A neutral Ba vacancy (site 2 of 4) in Ba3SSe2 (P-6m2) (36-atom cell) was studied in DFT-PBE, where its mean radial displacement of the defect's first coordination shell (positive outward) equals 0.201 Å and its displacement d_max of the most displaced host atom equals 0.330 Å.